InGaZnO4 with an amorphous structure, O atom (bonded to 2 In and 1 Zn; 2.88 Å from the defect) at an O vacancy holding one H (charge +1; as H on metal; the missing O was bonded to 2 In and 2 Zn; nearest metals Zn at 1.9 Å, In at 2.0 Å, In at 2.4 Å, Zn at 2.5 Å and Zn at 3.8 Å) by r²SCAN (remark: not checked against measurements; a learned potential made the glass; without the cell's charged background, about 0.2 eV higher per unit of positive charge; with the core hole its sign may differ) → initial-state O 1s core-level binding energy shift relative to the O average in the defect-free film -0.44 eV, ΔEB(O 1s, initial state) with respect to the same site in the defect-free cell 0.07 eV